Computed values

PBEsol on r2SCAN+rVV10 geometries gives a free-standing (011) film of 8 cation layers cut from monoclinic (P21/c) Hf0.5Zr0.5O2 (Hf and Zr in alternate planes, with 3 HCl taken up on each face per 38 Å² cell) (remark: not checked against measurements; some molecules are loosely bound and turn easily; sensitive to the arrangement of H) a magnitude of the vacuum-level step across the film of 0.77 eV.
LDA on r2SCAN+rVV10 geometries predicts that an unsupported (100) nanosheet of 8 cation layers taken from cubic rock-salt ZnO (Fm-3m) (2×2 supercell, 2 HF adsorbed on each surface per 36 Å² cell) (remark: not checked against measurements; sensitive to the arrangement of H) has a magnitude of the vacuum-level step across the film of 0.01 eV.